First-principles data

β-tungsten, Zr at a substitutional site (12-fold site), 1 of 32 replaced; GAM (remark: doubtful: it includes the strain energy of another functional's geometry); energy of substitution: 1.57 eV
Nb3Ir (Pm-3n), Zr substituting for Ir, 1 in 8; hybrid DFT (HSE06) (remark: doubtful); energy of substitution: 3.32 eV
Cd7ZnS5Se3 (P3m1), P substituting for Se (site 1 of 3), 1 in 9; hybrid DFT (HSE06) (remark: doubtful: it includes the strain energy of another functional's geometry); energy of substitution: 2.51 eV
monoclinic MnS4Sc2 (#12), As dopant on a S site (4-fold site), 1 of 16 replaced; DFT (r2SCAN); energy of substitution: 2.97 eV
paratellurite (tellurium dioxide), W dopant on a Te site, 1 of 8 replaced; DFT-PBEsol; energy of substitution: -0.81 eV
tetragonal B2PbSe4 (#97), Sb dopant on a Se site, 1 of 16 replaced; DFT-PBEsol; energy of substitution: 2.17 eV
orthorhombic BeHg3Te4 (#38), Br dopant on a Te site (next to 1 Be and 3 Hg), 1 of 16 replaced; hybrid DFT (HSE06); energy of substitution: 0.23 eV
hexagonal Ge5Y3 (#190), Lu dopant on an Y site, 1 of 12 replaced; PET-OMat-S (machine-learned potential); energy of substitution: 0.33 eV
hexagonal IrSnZr (#190), Cd dopant on a Sn site, 1 of 12 replaced; hybrid DFT (HSE06) (remark: doubtful); energy of substitution: 1.18 eV
trigonal Mo2Nb2S3Se5 (#156), Cr dopant on a Nb site (site 2 of 2), 1 of 6 replaced; hybrid DFT (HSE06) (remark: doubtful: it includes the strain energy of another functional's geometry); energy of substitution: 1.00 eV
monoclinic HgMg3S6Zn2 (#8), In dopant on a Mg site (site 2 of 3), 1 of 9 replaced; hybrid DFT (HSE06); energy of substitution: 3.23 eV
rhombohedral ordered Si0.5Ge0.25Sn0.25 (#166), Sb dopant on a Si site (next to 3 Ge and 1 Sn), 1 of 16 replaced; MACE-MPA-0 (machine-learned potential); energy of substitution: 0.01 eV
monoclinic RhY6Zn5 (#12), Ga dopant on a Zn site (next to 8 Y and 6 Zn), 1 of 15 replaced; PET-OMat-S (machine-learned potential); energy of substitution: -0.49 eV
Mn5Si3-type Si3Zr5, Fe dopant on a Si site, 1 of 12 replaced; r2SCAN+rVV10 (remark: doubtful: it includes the strain energy of another functional's geometry); energy of substitution: 3.01 eV
ZnWO4 (P2/c), Se substituting for O (2-fold site), 1 in 16; DFT (r2SCAN); energy of substitution: 4.16 eV
trigonal GeSe3Sn (#162), Sb dopant on a Sn site, 1 of 6 replaced; rev-vdW-DF2; energy of substitution: 0.28 eV
cubic AlCr4W (#216), Sb dopant on a Cr site, 1 of 16 replaced; DFT (LDA) (remark: doubtful: it includes the strain energy of another functional's geometry); energy of substitution: 1.96 eV
IrGe4 (P3121), Mo substituting for Ir, 1 in 6; PET-OMat-S (machine-learned potential); energy of substitution: 1.79 eV
tetragonal BaLaSb (#139), Bi dopant on a Sb site, 1 of 10 replaced; MACE-MPA-0 (machine-learned potential); energy of substitution: 0.34 eV
rhombohedral Hf3N4Nb (#166), Bi dopant on a Nb site, 1 of 4 replaced; DFT-PBEsol; energy of substitution: 6.52 eV
ScZrRuFe (F-43m), Ta substituting for Zr, 1 in 8; DFT-PBEsol (remark: doubtful); energy of substitution: -0.19 eV
cinnabar-type cadmium telluride (#152), Bi dopant on a Cd site, 1 of 12 replaced; DFT-PBEsol (remark: doubtful); energy of substitution: 0.80 eV
trigonal S2Se6Sn3Ti (#156), Zr dopant on a Ti site, 1 of 4 replaced; r2SCAN+D3(BJ); energy of substitution: -1.01 eV
Ta2Co6B (Fm-3m), C substituting for B, 1 in 4; AM05 (remark: doubtful: it includes the strain energy of another functional's geometry); energy of substitution: 0.48 eV
orthorhombic B2Fe6Si (#71), Mn dopant on a Fe site (10-fold site), 1 of 24 replaced; MACE-MPA-0 (machine-learned potential); energy of substitution: -0.14 eV
orthorhombic MoS2Se2W (#31), Sc dopant on a W site, 1 of 4 replaced; rVV10 (remark: doubtful: the cell isn't fully relaxed); energy of substitution: -0.36 eV
γ-trititanium pentoxide, B dopant on an O site (site 1 of 3), 1 of 20 replaced; hybrid DFT (HSE06) (remark: doubtful: the cell isn't fully relaxed); energy of substitution: 6.46 eV
orthorhombic Cu2LaO4S2Sb2 (#69), Zn dopant on a Cu site, 1 of 6 replaced; vdW-DF-cx (remark: doubtful: it includes the strain energy of another functional's geometry); energy of substitution: -1.00 eV
Pb3Sn3SSe5 (P3m1), Sb substituting for Sn (site 2 of 3), 1 in 12; DFT (r2SCAN) (remark: doubtful); energy of substitution: 0.92 eV
rock-salt indium monotelluride, Ru dopant on an In site, 1 of 16 replaced; DFT-PBEsol; energy of substitution: 0.72 eV
infinite-layer LaNiO2, Ba dopant on a La site, 1 of 8 replaced; DFT (r2SCAN) (remark: doubtful: it includes the strain energy of another functional's geometry); energy of substitution: 1.21 eV
YRhBC (P4/nmm), O substituting for C, 1 in 8; SevenNet-0 (machine-learned potential); energy of substitution: -3.86 eV